First-principles data

r2SCAN run on amorphous InGaZnO4 of low density (5.53 g/cm³), O atom (bonded to 1 Ga and 2 Zn; 2.94 Å from the defect) at an O vacancy holding one H (charge -1; as H on metal; the missing O was bonded to 2 In and 1 Ga; nearest metals Ga at 2.0 Å, In at 2.6 Å, In at 2.9 Å, Ga at 2.9 Å and Zn at 3.3 Å) (remark: such values missed their lab check; a learned potential made the glass; metals trap two of the electrons, and in HSE06 such forms are almost never as stable as charge +1; the sign means little, as η is near 1) finished: ¹⁷O C_Q = 3.54 MHz, electric field gradient asymmetry parameter = 1
transition-state theory on r2SCAN+rVV10 run on non-crystalline SiO2 with 4.1 surface OH groups per square nanometer, reaction O-H* + MoCl5 → O-MoCl4* + HCl at a full inhibitor layer of (dimethylamino)trimethylsilane (bound by SiMe3(NMe2) + H* → SiC3H9* + C2H7N; 2.8 per nm²), less one molecule per cell,, 1.45 nm² supercell, gas pressure 10 Pa (remark: not checked against measurements; one patch of a glass that a learned potential made; the slab has a lower form; with estimated vibrations) finished: log10(r_net / s⁻¹) per site at 250 °C, competing reactions neglected = -2.1, log10(r_net / s⁻¹) per site at 400 °C, competing reactions neglected = -1.8, log10(r_net / s⁻¹) per site at 550 °C, competing reactions neglected = -1.5
PW6B95-D3(BJ)//ωB97X-D3(BJ) run on gas-phase insertion SiH(N(CH3)2)3 + SiH2 → CH3N(CH3)Si(N(CH3)2)(SiH3)N(CH3)CH3 (remark: the same calculation in ωB97M-V missed its lab check on activation energies) finished: enthalpic barrier at 298 K from infinitely separated reactants along the singlet reaction path = -84.8 kJ/mol
B2GP-PLYP-D3(BJ)//ωB97X-D3(BJ) run on Cl-atom loss on electron ionization of gaseous ZnCl(NH2) (products: Zn(NH2)⁺ + Cl + 2 e⁻) (remark: not checked against measurements) finished: 0 K thermochemical threshold energy = 12.48 eV